DFT results

crystal  space group  case  theory  total energy per atom referenced to zero strain [meV atom⁻¹]  half-trace of the in-plane stress tensor (compression negative) [GPa]
BaMgOPo  P63mc  +1% biaxial strain in the (0001) plane  r2SCAN  1.505  0.838